Computed values

| Formula | Symmetry | Case | Functional | WF [eV] |
|---|---|---|---|---|
| monoclinic NbWS<sub>4</sub> | Pm | ultrathin sheet, 4-layer stack | r2SCAN meta-GGA | 6.13 |